r²SCAN+SOC gives tetragonal Co9MnV2 in P4/mmm a magnetic anisotropy constant of -0.50 MJ/m³ and a magnetic anisotropy energy of -0.035 meV per magnetic atom.
r²SCAN+SOC predicts that trigonal BaCaNi3 in P3m1 has a magnetic anisotropy constant of 0.040 MJ/m³ and a magnetic anisotropy energy of 0.015 meV per magnetic atom.
r²SCAN+SOC gives SrV2F6 in P-31m a magnetic anisotropy constant of 0.091 MJ/m³ and a magnetic anisotropy energy of 0.038 meV per magnetic atom.
r²SCAN+SOC predicts that orthorhombic CoIr5 in Amm2 has a magnetic anisotropy constant of 3.08 MJ/m³ and a magnetic anisotropy energy of 1.6 meV per magnetic atom.
r²SCAN+SOC gives rhombohedral lanthanum orthoferrite a magnetic anisotropy constant of -0.18 MJ/m³ and a magnetic anisotropy energy of -0.069 meV per magnetic atom.
r²SCAN+SOC gives NbCrFe in Imma a magnetic anisotropy constant of 0.46 MJ/m³ and a magnetic anisotropy energy of 0.079 meV per magnetic atom.
r²SCAN+SOC predicts that CaMnBr4 in C2/m has a magnetic anisotropy constant of 0.028 MJ/m³.
r²SCAN+SOC predicts that triclinic C14H8Mn2N12W in P-1 has a magnetic anisotropy constant of 0.034 MJ/m³ and a magnetic anisotropy energy of 0.051 meV per magnetic atom.
r²SCAN+SOC predicts that tetragonal CuFeNi6 in P4/mmm has a magnetic anisotropy constant of -0.28 MJ/m³ and a magnetic anisotropy energy of -0.021 meV per magnetic atom.
r²SCAN+SOC gives cubic AgNi3O in Pm-3m a magnetic anisotropy constant of 0.41 MJ/m³ and a magnetic anisotropy energy of 0.048 meV per magnetic atom.
r²SCAN+SOC gives rhombohedral Fe8Sc3Y in R3m a magnetic anisotropy constant of 0.15 MJ/m³, a magnetic anisotropy energy of 0.022 meV per magnetic atom, a magnetic anisotropy field of 0.43 T, a magnetic hardness parameter of 0.49 and a bound on the energy product of 160 kJ/m³.
r²SCAN+SOC predicts that monoclinic Ga4Mn3 in C2/m has a magnetic anisotropy constant of 0.032 MJ/m³ and a magnetic anisotropy energy of 0.0073 meV per magnetic atom.